Calculations on Br<sub>4</sub>Cl<sub>2</sub>CsHfLi (C2) with rev-vdW-DF2 yield a mean atomic volume of 35.1 Å3/atom. Calculations on ordered Ca<sub>0.8</sub>Ba<sub>0.2</sub>Te (I4/mmm) with r2SCAN (remark: without LO-TO splitting) yield a top zone-centre optical mode of 195 cm^-1. Calculations on AlO<sub>3</sub>Sc (P2<sub>1</sub>/m) with PBEsol yield an electron effective mass of 2.58 m_0. Calculations on Cu<sub>3</sub>Y<sub>2</sub>Zn (R-3m) with r2SCAN yield a heat of formation of -0.21 eV/atom.